Simulation summary

At the DFT (PBEsol) level, KSc$_{2}$NbO$_{6}$ (R3) (constrained to the KLu$_{2}$NbO$_{6}$ lattice) shows a lowest zone-centre optic mode frequency (negative when imaginary) of 87.44 cm⁻¹, an average ε$_{∞}$ of 4.500, a n$_{avg}$ (long-wavelength limit, mean over directions) of 2.121 and a birefringence Δn (n$_{e}$ − n$_{o}$) of -0.085.
According to HSE06 hybrid DFT, ilmenite-type zinc metasilicate (under uniaxial strain of -2.25% in the [1$\bar{1}$00] direction, other dimensions fixed) has a calculated band gap of 6.16 eV.
At the DFT (PBEsol) level, Ti$_{2}$ZnNi$_{3}$Al$_{2}$ (P$\bar{4}$m2) shows a heat of formation of -0.54 eV atom⁻¹.
According to HSE06 hybrid DFT, ordered CuTe$_{0.5}$S$_{0.5}$ (Cmc2$_{1}$) (constrained to the Ag$_{2}$TeS lattice) (remark: doubtful) has a calculated minimum vertical band gap of 0.748 eV.
At the r2SCAN meta-GGA level, LiZrSe$_{2}$ (P$\bar{3}$m1) shows an a-axis length of 3.743 Å, a c lattice constant of 6.667 Å, a crystallographic density D$_{x}$ of 5.256 g/cm³, an average nearest-neighbor distance of 2.728 Å, a distance from lithium to the closest atom in its first coordination shell of 2.727 Å and a first-shell Li bond distance (max.) of 2.727 Å.
According to r2SCAN meta-GGA, ZrCuAl (P-6m2) has a volume of 16.9 Å3/atom.
At the DFT (PBEsol) level, Ni$_{3}$S (Cmcm) ((001) biaxial strain, ε = +4.5%) (remark: without LO-TO splitting) shows a highest-frequency Γ mode without LO–TO splitting of 420 cm⁻¹.
According to HSE06 hybrid DFT, Sr$_{2}$LuBiO$_{6}$ (Fm$\bar{3}$m) (remark: doubtful) has a directionally averaged hole effective mass (harmonic mean) of 0.712 mₑ.
According to HSE06 hybrid DFT, Si3Ge11 (R3m) has a calculated minimum vertical band gap of 1.061 eV.
At the TM level, La$_{2}$Co$_{2}$AlSi (P4mm) shows a heat of formation of -0.52 eV atom⁻¹.
At the HSE06 hybrid DFT level, PbZn$_{4}$S$_{2}$Se$_{3}$ (R3m) (constrained to the HgZn$_{4}$S$_{2}$Se$_{3}$ lattice) shows a calculated minimum vertical band gap of 2.059 eV.
At the r2SCAN meta-GGA level, ordered Mg$_{0.75}$Zn$_{0.25}$Se (Amm2) ((010) biaxial strain, ε = +1%) shows a static dielectric constant ε$_{0}$ of 7.3.